First-principles data

Boltzmann equation in r2SCAN predicts that Ga2GeO5 (Pnnm) has a share of the lattice thermal conductivity that is tunnelling between modes at 300 K by the Boltzmann equation in r2SCAN of 18.44 %, a ratio of the lattice thermal conductivity in r2SCAN at 300 K in the best direction to that in the worst of 1.45, a lattice thermal conductivity in r2SCAN at 300 K in the worst direction of 2.51 W/(m K), a mean width of the phonons, as a share of their frequency, in r2SCAN at 300 K of 3.4 % and a mean lattice thermal conductivity at 300 K by the Boltzmann equation in r2SCAN of 3.19 W/(m K). Boltzmann equation in r2SCAN gives Zn3MnSe4 (No. 215) a share of the lattice thermal conductivity that is tunnelling between modes at 300 K by the Boltzmann equation in r2SCAN of 1.53 % and a mean width of the phonons, as a share of their frequency, at 300 K by the Boltzmann equation in r2SCAN of 1.05 %. Boltzmann equation in r2SCAN+rVV10 predicts that ZrMoN2 (No. 62) has a share of the lattice thermal conductivity that is tunnelling between modes at 300 K by the Boltzmann equation in r2SCAN of 1.50 % and a mean width of the phonons, as a share of their frequency, at 300 K by the Boltzmann equation in r2SCAN of 0.73 %. Boltzmann equation in r2SCAN predicts that ZnAs2 (zinc diarsenide) (No. 14) has a share of the lattice thermal conductivity that is tunnelling between modes at 300 K by the Boltzmann equation in r2SCAN of 2.00 %, a ratio of the best direction's lattice thermal conductivity to the worst's at 300 K by the Boltzmann equation in r2SCAN of 1.31, a lattice thermal conductivity in its worst direction at 300 K by the Boltzmann equation in r2SCAN of 9.36 W/(m K), a mean width of the phonons, as a share of their frequency, at 300 K by the Boltzmann equation in r2SCAN of 1.00 % and a mean lattice thermal conductivity in r2SCAN at 300 K of 10.4 W/(m K). Boltzmann equation in r2SCAN gives MgB2C2 (Pnnm) a share of the lattice thermal conductivity that is tunnelling between modes at 300 K by the Boltzmann equation in r2SCAN of 1.00 %, a ratio of the best direction's lattice thermal conductivity to the worst's at 300 K by the Boltzmann equation in r2SCAN of 6.64, a lattice thermal conductivity in its worst direction at 300 K by the Boltzmann equation in r2SCAN of 12.36 W/(m K), a mean width of the phonons, as a share of their frequency, in r2SCAN at 300 K of 0.8 % and a mean lattice thermal conductivity in r2SCAN at 300 K of 48.94 W/(m K). Boltzmann equation in r2SCAN+rVV10 predicts that ZrSnO4 (Cmmm) has a share of the lattice thermal conductivity that is tunnelling between modes at 300 K by the Boltzmann equation in r2SCAN of 1.31 %, a ratio of the best direction's lattice thermal conductivity to the worst's at 300 K by the Boltzmann equation in r2SCAN of 1.60, a lattice thermal conductivity in its worst direction at 300 K by the Boltzmann equation in r2SCAN of 25.02 W/(m K), a mean width of the phonons, as a share of their frequency, at 300 K by the Boltzmann equation in r2SCAN of 1.25 % and a mean lattice thermal conductivity in r2SCAN with dispersion forces at 300 K of 30.5 W/(m K). Boltzmann equation in r2SCAN gives LuAlO3 (LuAP) (No. 62) a share of the lattice thermal conductivity that is tunnelling between modes at 300 K by the Boltzmann equation in r2SCAN of 4.66 %, a ratio of the best direction's lattice thermal conductivity to the worst's at 300 K by the Boltzmann equation in r2SCAN of 1.12, a lattice thermal conductivity in r2SCAN at 300 K in the worst direction of 10.28 W/(m K), a mean width of the phonons, as a share of their frequency, at 300 K by the Boltzmann equation in r2SCAN of 1.39 % and a mean lattice thermal conductivity at 300 K by the Boltzmann equation in r2SCAN of 11.06 W/(m K). In the lab, it shows a thermal conductivity of 11 W/(m K) (perovskite, 298 K, undoped, average of literature values). Boltzmann equation in r2SCAN+rVV10 predicts that chalcopyrite silver aluminum telluride has a share of the lattice thermal conductivity that is tunnelling between modes at 300 K by the Boltzmann equation in r2SCAN of 5.74 %, a ratio of the best direction's lattice thermal conductivity to the worst's at 300 K by the Boltzmann equation in r2SCAN of 1.08, a lattice thermal conductivity in its worst direction at 300 K by the Boltzmann equation in r2SCAN of 1.42 W/(m K), a mean width of the phonons, as a share of their frequency, at 300 K by the Boltzmann equation in r2SCAN of 2.73 %, a mean lattice thermal conductivity at 300 K by the Boltzmann equation in r2SCAN of 1.49 W/(m K) and a mean lattice thermal conductivity in r2SCAN with dispersion forces at 300 K in grains of 20 nm of 0.644 W/(m K). Boltzmann equation in r2SCAN gives Ca2MgAl2Si3O12 (P-1) a share of the lattice thermal conductivity that is tunnelling between modes at 300 K by the Boltzmann equation in r2SCAN of 12.27 %, a ratio of the best direction's lattice thermal conductivity to the worst's at 300 K by the Boltzmann equation in r2SCAN of 1.23, a lattice thermal conductivity in its worst direction at 300 K by the Boltzmann equation in r2SCAN of 5.93 W/(m K), a mean width of the phonons, as a share of their frequency, at 300 K by the Boltzmann equation in r2SCAN of 1.26 % and a mean lattice thermal conductivity in r2SCAN at 300 K of 6.63 W/(m K). Boltzmann equation in r2SCAN predicts that CrP2O7 (No. 4) has a share of the lattice thermal conductivity that is tunnelling between modes at 300 K by the Boltzmann equation in r2SCAN of 8.19 % and a mean width of the phonons, as a share of their frequency, at 300 K by the Boltzmann equation in r2SCAN of 1.58 %. Boltzmann equation in r2SCAN+rVV10 predicts that La3CuSiSe7 (No. 173) has a share of the lattice thermal conductivity that is tunnelling between modes at 300 K by the Boltzmann equation in r2SCAN of 8.39 %, a ratio of the best direction's lattice thermal conductivity to the worst's at 300 K by the Boltzmann equation in r2SCAN of 1.26, a lattice thermal conductivity in its worst direction at 300 K by the Boltzmann equation in r2SCAN of 1.73 W/(m K), a mean width of the phonons, as a share of their frequency, at 300 K by the Boltzmann equation in r2SCAN of 1.31 % and a mean lattice thermal conductivity at 300 K by the Boltzmann equation in r2SCAN of 1.88 W/(m K). Boltzmann equation in r2SCAN gives Cu2MgSiTe4 (No. 121) a share of the lattice thermal conductivity that is tunnelling between modes at 300 K by the Boltzmann equation in r2SCAN of 1.00 %, a ratio of the lattice thermal conductivity in r2SCAN at 300 K in the best direction to that in the worst of 1.27, a lattice thermal conductivity in r2SCAN at 300 K in the worst direction of 5.23 W/(m K), a mean width of the phonons, as a share of their frequency, in r2SCAN at 300 K of 1.2 % and a mean lattice thermal conductivity at 300 K by the Boltzmann equation in r2SCAN of 6.15 W/(m K).